Within DFT (PBEsol), monoclinic SiSn (Cm) ((001) in-plane biaxial strain of -0.5%) is found to have an elastic strain energy of 0.544 meV/atom and an average in-plane stress (tensile positive) of -0.595 GPa.

Ba2CdS3 (Pnma) (+3.6% shear strain between [100] and [001]) was studied in PET-MAD-S 1.6 (machine-learned potential), where its elastic strain energy equals 2.865 meV/atom and its shear stress τ equals 0.897 GPa.

orthorhombic Ag2Cu2Al (Imm2) (uniaxially strained by -2% along [100]) was studied in DFT (r2SCAN) (remark: doubtful), where its elastic strain energy equals 0.944 meV/atom.

In3GaS4 (Cm) (+2% biaxial strain in the (100) plane, other dimensions held) was studied in PET-OMat-S+D3(BJ) (machine-learned potential), where its elastic strain energy equals 6.450 meV/atom and its average in-plane stress (tensile positive) equals 1.952 GPa.

Within rev-vdW-DF2, trigonal SnAs4Se7 (P-3m1) (uniaxially strained by -1.2% along [11-20]) is found to have an elastic strain energy of 0.859 meV/atom and a uniaxial stress (+ tensile, − compressive) of -0.955 GPa.

rock-salt SnSe (Fm-3m) (+1.5% biaxial strain in the (111) plane) was studied in WC, where its elastic strain energy equals 2.574 meV/atom and its average in-plane stress (tensile positive) equals 1.130 GPa.

cubic MgAu2Ga (Fm-3m) ((001) in-plane biaxial strain of +0.8%) was studied in DFT (r2SCAN) (remark: doubtful: the k-mesh, or the interpolation on it, may be too coarse), where its elastic strain energy equals -0.849 meV/atom and its average in-plane stress (tensile positive) equals -0.353 GPa.

Within PET-OMat-S (machine-learned potential), monoclinic In2Al6AsPSb6 (Cm) (-4.5% equibiaxial strain in (001), other strain components zero) is found to have an elastic strain energy of 48.92 meV/atom and an average in-plane stress (tensile positive) of -6.410 GPa.

Within PET-OMat-S (machine-learned potential), rhombohedral V2TiZr2N5 (R3m) (uniaxially strained by -1.5% along [0001]) is found to have an elastic strain energy of 2.251 meV/atom and a uniaxial stress (+ tensile, − compressive) of -4.651 GPa.

Within MACE-MPA-0 (machine-learned potential), α-Sr2VO4 (I4/mmm) (-1.5% biaxial strain in the (100) plane) is found to have an elastic strain energy of 3.557 meV/atom and an average in-plane stress (tensile positive) of -2.809 GPa.

Within HSE12s, tetragonal FePt3 (I4/mmm) ((001) in-plane biaxial strain of -1.5%) (remark: doubtful) is found to have an elastic strain energy of 6.355 meV/atom and an average in-plane stress (tensile positive) of -4.351 GPa.

Within DFT (r2SCAN), orthorhombic Hf4TiAl3 (Fmmm) (+4.5% equibiaxial strain in (001), other strain components zero) (remark: doubtful) is found to have an elastic strain energy of 55.13 meV/atom.

tetragonal TaMo2B2 (P4/mbm) ((001) in-plane biaxial strain of +2.4%) was studied in PET-OMat-S (machine-learned potential), where its elastic strain energy equals 19.59 meV/atom and its average in-plane stress (tensile positive) equals 10.43 GPa.

Within PET-OMat-S (machine-learned potential), orthorhombic WMoIrCu (Pmm2) (uniaxially strained by +2% along [010]) is found to have an elastic strain energy of 6.435 meV/atom and a uniaxial stress (+ tensile, − compressive) of 6.931 GPa.

tetragonal Li4UO5 (I4/m) ((001) in-plane biaxial strain of +0.75%) was studied in DFT (r2SCAN), where its elastic strain energy equals 0.543 meV/atom and its average in-plane stress (tensile positive) equals 1.142 GPa.

Within PET-OMAD-S (machine-learned potential), tetragonal Rh5TlAl4 (P4/mmm) (strained +2.4% in shear between [100] and [001]) is found to have an elastic strain energy of 1.570 meV/atom and a shear stress τ of 1.500 GPa.

Within DFT (r2SCAN), rhombohedral MgCd4S3Te2 (R3m) (uniaxially strained by +3% along [0001]) is found to have an elastic strain energy of 4.799 meV/atom and a uniaxial stress (+ tensile, − compressive) of 1.901 GPa.

Within SevenNet-0 (machine-learned potential), FeRuZn6 (Cmcm) (+0.75% shear strain between [010] and [001]) is found to have an elastic strain energy of 0.065 meV/atom and a shear stress τ of 0.206 GPa.

Within DFT (PBEsol), GaAl2P3 (P3m1) (+1.6% uniaxial strain along [0001]) is found to have an elastic strain energy of 2.362 meV/atom and a uniaxial stress (+ tensile, − compressive) of 2.384 GPa.

Within DFT (r2SCAN), PbTi3O7 (P21/m) (-3% uniaxial strain along [100], other dimensions held) is found to have an elastic strain energy of 9.222 meV/atom and a uniaxial stress (+ tensile, − compressive) of -7.807 GPa.

ScRhGe (P-62m) (+0.8% uniaxial strain along [11-20]) was studied in SevenNet-l3i5 (machine-learned potential), where its elastic strain energy equals 0.373 meV/atom and its uniaxial stress (+ tensile, − compressive) equals 0.888 GPa.

monoclinic CoCu6Al7 (P2/m) ((001) in-plane biaxial strain of +1.5%) was studied in DFT (r2SCAN) (remark: doubtful), where its elastic strain energy equals 2.365 meV/atom.

cubic perovskite SrFeO3 (Pm-3m) ((111) in-plane biaxial strain of +1%) was studied in CHGNet 0.3.0 (machine-learned potential), where its elastic strain energy equals 1.568 meV/atom and its average in-plane stress (tensile positive) equals 2.102 GPa.

orthorhombic InAlPAs (Pmm2) (uniaxially strained by -1.5% along [001]) was studied in DFT (PBEsol), where its elastic strain energy equals 1.007 meV/atom and its uniaxial stress (+ tensile, − compressive) equals -0.873 GPa.